Simulation summary

crystal & space group & functional & result \\
\hline
K$_3$RbF$_4$ & Cmmm & DFT-r2SCAN & density 2.936 g cm⁻³; mean nearest-neighbour distance 2.674 Å; a 7.645 Å; lattice parameter b 10.80 Å; cell length c 3.817 Å; mean distance between the fluorine site and the 6 closest atoms 2.702 Å \\
Ti$_3$Pt$_2$CoAl$_3$ & P$\bar{6}$2m & MACE-MPA-0 (machine-learned potential) & single-crystal elastic constant C44 79.61 GPa; Poisson's ratio (Voigt–Reuss–Hill average) 0.344; aggregate compressional wave velocity V$_P$ 5.314 km s⁻¹; S-wave velocity of the polycrystalline material 2.594 km s⁻¹; Debye temperature (elastic) 349.7 K \\